Pr5Tl3 (I4/mcm) was studied in r2SCAN, where its cell volume per atom equals 31.9 Å3/atom. Ge4 Ir1 Pt3 Sc2 (P-4m2, No. 115) was studied in r2SCAN, where its ħω_p (intraband, unscreened) equals 4.16 eV, its minimum principal-axis bare plasma energy ħω_p,min equals 4.01 eV, its lowest-energy plasmon equals 18.21 eV, its solar absorptance at zero transmittance equals 45 %, its light transmittance τv of a 10 nm layer equals 24 % and its spectral extent of optical hyperbolicity equals 0.00 eV.